First-principles data

crystal & case & theory & remark & result \\
\hline
amorphous SiO2 surface model (OH coverage = 4.1 nm⁻²) & band of the Si-O stretch of O bonded to Mo and Si (mixed with the Si-O stretch of OH bonded to Si; 2 modes per cell) at the reacting site after the step O-H* + (O)2MoCl3* → (O)3MoCl2* + HCl (earlier: MoCl5 binds at O-H and loses Cl as HCl, then the grafted group loses Cl as HCl to another O-H), 1.5 nm² supercell & PBEsol & one small patch, and a learned potential made the glass; the product may have lower forms & mean length of the bonds involved in the stretch 1.647 Å \\
H-passivated Si(100)-2×1 surface made up of H–Si–Si–H dimers & band of the Si-H stretch of SiH bonded to three Si (4 modes per cell) at the reacting site after the step Si-H* + Ru(EtCp)(dmpd) → Si-Ru(EtCp)* + Hdmpd (dmpd = 2,4-dimethylpentadienyl), 1.2 nm² supercell & PBEsol & the product may have lower forms & mean length of the bonds involved in the stretch 1.510 Å \\
hydroxylated (-111) surface of monoclinic HfO2 with 2.3 terminal OH/nm² and 2.3 bridging OH/nm² & band of the O-H stretch of OH bonded to Hf (one mode per cell) at the reacting site before the step O-H* + GaEt3 → O-GaEt2* + C2H6, 1.3 nm² supercell & PBEsol & - & mean length of the bonds involved in the stretch 0.972 Å \\
surface-hydroxylated α-Al2O3(0001) with bridge-bonded OH at an areal density of 15.3 nm⁻² & band of the symmetric Mo-O stretch of O bonded to two Al and Mo (mixed with the skeletal bend at Al bonded to six O; bend of OH bonded to two Al; one mode per cell) at the reacting site before the step O-H* + (O)2MoF4* → (O)3MoF3* + HF (earlier: MoF6 binds at O-H and loses F as HF, then the grafted group loses F as HF to another O-H), 1.4 nm² supercell & rev-vdW-DF2 & - & mean length of the bonds involved in the stretch 1.855 Å \\
(2×1) reconstruction of clean Ge(001) & band of the Si-H stretch of SiH bonded to two Cl and Ge (one mode per cell) at the reacting site after the step SiH2Cl2(g) → SiHCl2* + H* (at the two atoms of one dimer (bare Ge and bare Ge)), 2.6 nm² supercell & rev-vdW-DF2 & the product may have lower forms & mean length of the bonds involved in the stretch 1.495 Å \\
bare GaN(10-10) surface & band of the symmetric Ga-N stretch of N bonded to three Ga and Hf (mixed with the skeletal bend at Ga bonded to four N; 2 modes per cell) at the reacting site after the step Hf(NMe2)4 → Hf(NMe2)3* + NMe2*, 1.0 nm² supercell & r2SCAN+rVV10 & the product may have lower forms & mean length of the bonds involved in the stretch 2.002 Å; Cartesian force constant of the bonded pair projected onto the bond axis 5.6 eV/Å²; share of the assigned vibration in the band 39 % \\
β-Si3N4(0001) with 6.0 NH2/nm² and 6.0 NH/nm² & band of the antisymmetric N-H stretch of NH2 bonded to Hf and Si (one mode per cell) at the reacting site after the step N-Hf(NH2)(NMe2)2* + NH3 → N-Hf(NH2)2(NMe2)* + HNMe2 (earlier: Hf(NMe2)4 binds at N-H and loses NMe2 as HNMe2, then NH3 replaces the grafted group's NMe2 with NH2, releasing HNMe2), 1.5 nm² supercell & r2SCAN+rVV10 & the product may have lower forms & mean length of the bonds involved in the stretch 1.015 Å; Cartesian force constant of the bonded pair projected onto the bond axis 40.5 eV/Å² \\
amorphous InGaZnO4 with 6.9 OH per nm² & band of the O-H stretch of OH bonded to two Ga (one mode per cell) at the reacting site after the step O-GaMe2* + H2O → O-GaMe(OH)* + CH4 (earlier: GaMe3 binds at O-H and loses Me as CH4), 1.2 nm² cell & r2SCAN+rVV10 & one small patch, and a learned potential made the glass; the product may have lower forms & mean length of the bonds involved in the stretch 0.961 Å; Cartesian force constant of the bonded pair projected onto the bond axis 49.9 eV/Å² \\
pristine Al(111) slab & band of the C-C stretch of CH bonded to two C and Ru (mixed with the bend of CH bonded to two C and Ru; the higher in wavenumber of 2 such; 2 modes per cell) at the reacting site after the step RuCp2 → Ru(C5H5)* + C5H5*, 1.1 nm² supercell & r2SCAN+rVV10 & the product may have lower forms & mean length of the bonds involved in the stretch 1.427 Å; Cartesian force constant of the bonded pair projected onto the bond axis 27.6 eV/Å²; share of the assigned vibration in the band 76 % \\
pristine Ir(111) slab & band of the antisymmetric Ir-O stretch of O bonded to three Ir (2 modes per cell) at the reacting site after the step OH* → O* + H* (earlier: OH is adsorbed alone), 1.0 nm² supercell & rev-vdW-DF2 & the product may have lower forms & mean length of the bonds involved in the stretch 2.057 Å \\
pristine Rh(111) slab & band of the antisymmetric N-H stretch of NH2 bonded to N and Rh (one mode per cell) at the reacting site after the step N2H4 → NHNH2* + H* (N2H4 dissociates at a bond to H), 1.0 nm² supercell & PBEsol & the product may have lower forms & mean length of the bonds involved in the stretch 1.031 Å \\
pristine Mo(110) slab & band of the C-H stretch of CH3 bonded to Mo and Si (the 2nd highest in wavenumber of 3 such; one mode per cell) at the reacting site before the step F* + SiMe3* → SiMe3F (earlier: SiMe3F dissociates at its bond to F), 1.1 nm² supercell & rev-vdW-DF2 & - & mean length of the bonds involved in the stretch 1.133 Å \\